First-principles data

When Co4PdPt3 (space group I4/mmm) is calculated with EAM (force field), the volume is 13 Å³ per atom. We ran Stillinger-Weber (force field) on HgZn4Se2Te3 (space group R3m, No. 160) and found that its volume is 27 Å³ per atom.